formula; theory; remark; result
F diffusion along the Σ11 (113)[1-10] symmetric tilt grain boundary in fcc Ir; RPBE; the same calculation in r2SCAN missed its lab check; "Q ∥ [1-10] (incl. any defect formation) 2.51 eV; Q ∥ [33-2] (incl. any defect formation) 3.25 eV; activation energy in the easiest direction minus the bulk value -0.30 eV; effective boundary activation energy with segregation, Qgb + E_seg, minus the bulk activation energy (lowest-Q direction) -1.37 eV"
boundary diffusion of Ga in hcp Ru along the (10-12)[1-210] symmetric tilt boundary; RPBE; the same calculation in r2SCAN missed its lab check; "Q ∥ [1-210] (incl. any defect formation) 3.25 eV; Q ∥ [10-1-1] (incl. any defect formation) 3.64 eV"
Mn diffusion along the Σ7 (111) twist grain boundary in fcc Cu; RPBE; the same calculation in r2SCAN missed its lab check; "Q ∥ [3-2-1] (incl. any defect formation) 1.24 eV; Q ∥ [14-5] (incl. any defect formation) 1.24 eV; activation energy in the easiest direction minus the bulk value -0.41 eV; effective boundary activation energy with segregation, Qgb + E_seg, minus the bulk activation energy (lowest-Q direction) -0.43 eV"
C diffusion in bulk Mo; r²SCAN+rVV10; the same calculation in r2SCAN missed its lab check; activation energy for diffusion (including any defect formation energy) 1.34 eV
W self-diffusion along the Σ5 (001) twist grain boundary in bcc W; r2SCAN meta-GGA; this method missed its lab check; "Q ∥ [310] (incl. any defect formation) 2.39 eV; Q ∥ [-130] (incl. any defect formation) 2.39 eV; activation energy in the easiest direction minus the bulk value -3.10 eV"
volume diffusion of Ga in fcc Rh; RPBE; the same calculation in r2SCAN missed its lab check; activation energy for diffusion (including any defect formation energy) 3.13 eV